DFT results

When the reaction Hf(NMe2)4 → Hf(NMe2)3* + NMe2* (Hf(NMe2)4 = tetrakis(dimethylamido)hafnium) at a full inhibitor layer of butanal (bound by butanal → C4H7O* + ½ H2; 4.0 per nm²) on pristine W(110) (1.48 nm² cell, gas at 10 Pa) is calculated with transition-state theory on r²SCAN+rVV10 (remark: not checked against measurements; a higher saddle may lie on the way; the inhibitors move aside, over an unknown barrier; with estimated vibrations), the log10(net TOF / s⁻¹) at 150 °C, without competing reactions is -35.6, the log10(net TOF / s⁻¹) at 250 °C, without competing reactions is -30.2 and the log10(net TOF / s⁻¹) at 350 °C, without competing reactions is -26.4.
When an AbA-BaB-stacked antiparallel bilayer with WS2 on top of MoS2 (sites lettered from the bottom, anions in capitals, strained to a common lattice) is calculated with HSE06 on r²SCAN+rVV10 geometries (remark: not checked against measurements), the theoretical bandgap is 1.6 eV.
When gaseous TiF(OH)2⁻ (anion of: fluorodihydroxotitanium) is calculated with ωB97M-V//ωB97X-D3(BJ), the ground-state spin multiplicity (2S + 1) is 1.
When the aqueous complexation of the [Y(HO2)2(H2O)5]⁺ cation by the HO2⁻ anion to produce [Y(HO2)3(H2O)3] + 2 H2O (ligand, in any protonation state: peroxide) is calculated with r²SCAN-D4/SMD//B3LYP-D4 with no outer waters (remark: the same calculation in ωB97M-V/SMD missed its lab check; the method's mean absolute error on like measurements is 8.8 log units), the log10 K_assoc at T = 25 °C is 13.1.
When In replacing Ga at a screw-type threading dislocation with a c-type Burgers vector in GaN (P63mc) (Burgers vector [0001], line along [0001], lowest core structure found, one defect per 10.4 Å of line) is calculated with r2SCAN, the nearest-neighbor distance of In at the dislocation core, charge state 0 is 2.14 Å, the q_Löwdin(In) at the dislocation core, defect charge q = 0 is 1.00 e, the separation between the most favourable binding site and the centre of the dislocation core in charge state 0 is 2.6 Å and the percentage excess in Voronoi volume, in the pristine core, at its preferred site in charge state 0 is 2.4 %.
We ran HSE06 (partly with r²SCAN force constants) + T-matrix and Boltzmann transport on silicon replacing gallium in zincblende GaSb (charge +1, no free-carrier scattering, 1e20 defects/cm³) (remark: the same calculation in r2SCAN missed its lab check on dopants that give free carriers) and found that its LTC at room temperature with the defect modelled solely by its mass difference ΔM is 37.3 W/m·K.
When the aqueous cleavage of the Si-O bond of SiF3-OSi(CH3)3 (a cluster model of a silylated oxide or low-k film) by HF with H3O⁺ (3 further explicit waters, etchant at 1 mol/L, its parts already together, associative path) is calculated with ωB97M-V/SMD//B3LYP-D4 (remark: this method missed its lab check), the Gibbs energy ΔG at 25 °C of the third intermediate (an adduct) referenced to infinitely separated reactants is 13.2 kJ/mol, the Gibbs free energy of the fourth transition state (Si-O bond cleavage) relative to the separated reactants at 25 °C is 41.5 kJ/mol and the ΔG of the product complex vs. separated reactants (25 °C) is 28.4 kJ/mol.
We ran ωB97M-V/SMD//B3LYP-D4 on the aqueous cleavage of the Ge-Si bond of Ge(SiH3)(OH)2-SiH3 (a cluster model of SiGe) by HO2⁻ (keeping its O-O bond) (3 further explicit waters, etchant at 1 mol/L, associative path) (remark: this method missed its lab check; no saddle was found, so a constrained structure stands in for it) and found that its first transition-state free energy referenced to the reactants at infinite separation (germanium–oxygen bond formation, 25 °C) is 25.7 kJ/mol.
When gaseous BiOF⁻ (doublet, anion of: fluorooxobismuth) is calculated with ωB97X-D3(BJ), the R_Bi–O is 1.932 Å, the R_Bi–F is 2.124 Å and the bond angle ∠(F–Bi–O) is 102 deg.
We ran HSE06 on r²SCAN+rVV10 geometries on layered hexagonal AlN (constrained planar) with 25% of the cations replaced by In in complete columns along the c axis (stress-free, Al36In12N48 cell) (remark: not checked against measurements) and found that its ΔE vs. wurtzite (B4) is 360.9 meV per formula unit.
When the sublimation Al2(C7H13N2)2(Me)4(s) → Al2(C7H13N2)2(Me)4(g) (C7H13N2 has SMILES CC(C)[N-]C1=NCCC1) (molecular crystal, space group P21/c, 2 formula units per primitive cell) is calculated with PBE0-D4//rev-vdW-DF2 (remark: the same calculation in rev-vdW-DF2 missed its lab check on differences between like compounds), the magnitude of the static lattice energy (vibrations neglected) is 123.6 kJ/mol, the enthalpy change on sublimation at 298 K is 118.5 kJ/mol and the DFT-D4 dispersion term in the electronic sublimation energy is 133.1 kJ/mol.
When N at the Σ3(111)[1-10] coherent twin boundary in fcc Rh (interstitial, 1.33 solute atoms per nm²) is calculated with PBEsol + Landauer transport (remark: the same calculation in r2SCAN missed its lab check on pure metals' clean boundaries; the solute hardly binds there; the solute's site lies off the boundary plane; may not be converged), the additional specific resistance due to the solute is 0.0427 fΩ m², the ASR (area-specific resistance) is 0.121 fΩ m², the mean electron reflection probability is 21.0 % and the G/A (Landauer) is 1.740 ×10¹⁵ S/m².